First-principles data

## MnFe3Si4 (R3), (11-23) surface
DFT-r2SCAN results
surface energy: 1.97 J/m2

## orthorhombic ZnSnAsP (110) surface (I212121, no. 24)
r2SCAN+rVV10 results
surface energy: 0.87 J/m2

## triclinic GaSe2 (P-1, no. 2)
a fit to the RPA's screening (on r2SCAN's bands) results
inverse range of the screening: 1.20 Å⁻¹

## beta-NaFeO2-type CdGeN2
DD-r2SCANH with spin-orbit coupling results
theoretical band gap: 2.61 eV

## rhombohedral Ba4SrO5 (R-3m, no. 166)
diffusion Monte Carlo on cohesion (with LDA's fixed nodes, against r2SCAN) results
correction by diffusion Monte Carlo to the cohesive energy: -0.14 eV per atom

## rhombohedral TlSr2SbO6 (R-3, no. 148)
the RPA on formation and cohesion (on r2SCAN's orbitals) results
cohesive energy by the RPA: 4.41 eV per atom
formation energy by the RPA: -2.139 eV per atom

## triclinic C6H4P4N2F8 (P-1, no. 2)
DD-r2SCANH results
theoretical band gap: 7.17 eV

## hexagonal Ca6FeSb2 (P-62m, no. 189)
DFT-r2SCAN results
remark: the magnetic order is undecided
largest atomic moment: 3.35 μB
magnetisation: 0.13 T
size of the spin polarisation at Fermi level: 30 %

## triclinic KSnS3 (010) surface (P-1, no. 2)
r2SCAN+rVV10 results
surface energy: 0.23 J/m2

## monoclinic Gd2Mo3O12 (021) surface (C2/c, no. 15)
r2SCAN+U results
remark: perhaps lowered by a distortion
surface energy: 0.58 J/m2

## Hf3CuO (Cmcm)
DFT-r2SCAN results
bulk modulus: 170 GPa

## AgAlGeTe4 (I-4)
DFT-HSE06 results
theoretical band gap: 1.23 eV